Calculated properties

optB88-vdW run on delta-tungsten mononitride [P-6m2], +1.5% uniaxial strain along [0001] finished: calculated band gap = 0.00 eV
DFT-HSE06 run on AgAuGa2Te8 [P-1] (remark: doubtful: it relaxed to a cell whose proportions differ from the given one's by over 8%) finished: calculated band gap = 0.34 eV